First-principles data

elementary step CH3C(O)2CHC(CH3)O* + * → CH3C(CH)O* + CH3C(O)O* on Pt(111) by rev-vdW-DF2 -> transition-state C–C bond length for the bond being broken 1.95 angstrom, absolute value of the transition-state imaginary frequency, frozen slab 440 cm^-1, Bader charge on the adsorbate in the transition state (net) -0.76 e, zero-point energy correction to the forward activation energy -0.04 eV